zinc-blende SiGe in F-43m, B on Si's site next to a vacancy of Si, an ordered alloy, net spin 2 μB at charge -1 and 1 μB at charge -2 by HISS (remark: the spin is unsure; the pair isn't bound at some charges; from an extrapolated curve; such barriers missed their lab check, and real ones can be far lower) => classical barrier for hole capture at charge state -2 (configuration-coordinate diagram) 1.45 eV